DFT results

[r2SCAN] Nb3ReOs [R-3m], (11-23) surface: surface formation energy = 3.11 J m-2